First-principles data

With DFT (PBEsol), we obtain for W₂NbTaS₂O₆ (Cm, monoclinic) (remark: doubtful: the cell and its end members may not have kept one structure) an energy of mixing from TaNbW2O8 and TaNbW2S8 in the Cmm2 structure of 142.9 meV/atom.